* underdense amorphous InGaZnO4 of density 5.53 g/cm³, Zn atom (neighbours O at 1.82, 1.84 and 2.01 Å; nearest metal Zn at 2.90 Å; 2.44 Å from the defect) at an O vacancy (charge +2; the missing O was bonded to 2 Ga and 2 Zn; nearest metals Zn at 2.1 Å, Ga at 2.3 Å, Ga at 2.4 Å, Zn at 2.4 Å and Ga at 2.9 Å): LAK ΔSCF on r2SCAN geometries (remark: not checked against measurements; a learned potential made the glass; without the cell's charged background, about 0.2 eV higher per unit of positive charge) core-level Zn 2p binding-energy shift (relative to its element's mean in the defect-free film) 0.65 eV